When solid Ca(C9H10BN6)2 (C9H10BN6 has SMILES c1cnn([BH-](n2cccn2)n2cccn2)c1) (molecular solid in P21/c, primitive cell of 4 formula units, assumed to pack like the corresponding strontium compound) is calculated with PBE0-D4//rev-vdW-DF2 (remark: the same calculation in rev-vdW-DF2 missed its lab check on differences between like compounds), the vibrationless sublimation energy Δ_subE at 0 K is 155.0 kJ/mol, the estimated sublimation enthalpy ΔH_sub at 298 K (static ΔE_sub − 2RT) is 150.0 kJ/mol and the D4 term of the sublimation energy excluding zero-point and thermal effects is 170.1 kJ/mol.
When vacancy-mediated Ru diffusion in trigonal W2C in P-31m (W-substitutional, in a pair with V_W, rich limits at Δμ_i = 0 or zero vacancy formation energy, whichever is reached first, without other compounds) is calculated with PBEsol on r2SCAN geometries (remark: the same calculation in r2SCAN missed its lab check; diffusion in real samples may be far faster), the W-rich activation energy for diffusion via equilibrium vacancies is 4.47 eV and the C-rich activation energy for diffusion via equilibrium vacancies is 4.36 eV.
When NH3 on clean Si0.5Ge0.5(100), p(2×2) reconstruction with asymmetric (buckled) dimers (0.82 intact molecules per nm²) is calculated with RPA+rSE@PBEsol//r2SCAN+rVV10 (remark: this method missed its lab check; one random arrangement of the alloy), the adsorption energy E_ads (negative = exothermic) is -1.51 eV.
When the reaction P-O + H2 → P-H + H-O of one molecule with one P-O bond in borophosphosilicate glass with three B and two P to 14 Si (modelled as Si28B6P4O75) (lowest found in a search over such bonds) is calculated with r2SCAN+rVV10 (remark: barely checked against measurements; the glass is a bond-switching model; probably about 0.2 eV too low, to judge by coupled cluster on molecules; a higher saddle may lie on the way; the H passes by way of another atom), the saddle-point energy (isolated molecule + pristine glass taken as zero) is 0.98 eV.
We ran LAK + Boltzmann transport on O/RhAl(110), CsCl-type substrate, one adsorbed O atom per cell (surface cell area 100 Å²) (remark: the same calculation in r2SCAN missed its lab check on pure metals; a wider cell would probably scatter more) and found that its diffuse scattering fraction 1 - p (0 for specular scattering) is 0.329, its dρ/d(1/t) per surface in the thick-film limit, averaged over transport directions is 9.64 μΩ cm nm, its Δρ·d per surface, thick-film limit, I ∥ [001] is 11.45 μΩ cm nm, its Δρ·d per surface, thick-film limit, I ∥ [1-10] is 7.94 μΩ cm nm, its diffuse scattering cross-section per defect, σ_diff is 23.0 Å² and its surface-defect resistivity increase times thickness, referred to the clean surface, per 1 nm⁻² of defects is 6.75 μΩ cm nm.
We ran HSE06 on r2SCAN geometries on an In atom (bonded to 6 O at 2.10 to 2.39 Å) in amorphous 4:2:3 indium-gallium-zinc oxide (pristine, quenched model 4) (remark: such values missed their lab check, which had only other elements; a learned potential made the glass) and found that its ¹¹⁵In nuclear quadrupole coupling constant (C_Q) is -159 MHz.
When the gas-phase reaction Co(acac)3 + NH3 → Co(NH2)(acac)2 + Hacac (acac: acetylacetonato) is calculated with transition-state theory on ωB97M(2)//PBE0-D3(BJ) (remark: not checked against measurements; the saddle lies below the separated products; a ground state's spin is unsure; the products need a change of spin; a lower saddle may have been missed; the barrier from the reactants' complex may be much higher), the log10 k_eff (s⁻¹) per molecule at 100 Pa co-reactant pressure and 200 °C is -9.6, the log10 k_eff (s⁻¹) per molecule at 100 Pa co-reactant pressure and 300 °C is -7.4 and the log10 k_eff (s⁻¹) per molecule at 100 Pa co-reactant pressure and 400 °C is -5.8.
When the third transition state in the aqueous cleavage of the Si-N bond of Si(NHSiH3)3-NH2 (a cluster model of silicon nitride) by HF with H3PO4 (3 further explicit waters, etchant at 1 mol/L, its parts already together, associative path; at this point: Si-F forms and 2 H transfers) is calculated with ωB97M-V/SMD//B3LYP-D4, the Wiberg bond index of the Si–N bond to the leaving group is 0.45, the net atomic charge of the silicon centre from intrinsic atomic orbitals is 1.73 e, the IAO charge on the leaving N is -0.74 e and the WBI(Si–F, forming) is 0.09.
When non-polar orthorhombic HfO2 (space group Pbcn) co-doped with 3.12 cat.% Y and 3.12 cat.% Nb (zero external stress, random alloy modelled by one Hf30YNbO64 SQS) is calculated with LDA (remark: not checked against measurements), the ΔE relative to the polar Pca2_1 phase is 120.5 meV per formula unit.
We ran r2SCAN+rVV10 on substitutional Al on the Ti site at the 180° domain wall lying in the (100) plane of tetragonal PbTiO3 (a and b constrained to SrTiO3 substrate values, total defect charge q = -1, defect at x, y, z = (0.5, 0.5, 0.5) in the non-polar parent phase cell, one per 65 Å² of wall area, no bowing or kinks during wall motion) (remark: not checked against measurements) and found that its domain-wall motion barrier without the defect, for the same wall area is 0.317 eV.
We ran B3LYP-D4/C-PCM on the second transition state in the aqueous cleavage of the W-O bond of WO2(OH)-OWO2OH (a cluster model of WO3) by HO2⁻ (keeping its O-O bond) (3 further explicit waters, etchant at 1 mol/L, a path on which the metal first binds the new group; at this point: H transfer) and found that its W–O distance to the leaving group is 1.967 Å and its absolute value of the imaginary frequency is 539 cm-1.
When the reaction BHCl2(g) + e⁻ → BHCl⁺(g) + Cl⁻(g) + e⁻ is calculated with ωB97M-V//ωB97X-D3(BJ) (remark: not checked against measurements), the thermochemical threshold at 0 K is 9.14 eV.